{"compound": "LaMgRh4", "space_group": "No. 216", "method": "r2SCAN", "room-temperature resistivity [μΩ-cm]": 51}